According to HSE06 on r²SCAN geometries, a Zn atom (bonded to 4 O at 1.94 to 1.97 Å) in non-crystalline Ga-Zn oxide of metal composition Ga:Zn = 1:2 (quenched structure 5, no defects) (remark: such values missed their lab check; a learned potential made the glass) has an electric quadrupole interaction constant C_Q(⁶⁷Zn) of -20.3 MHz.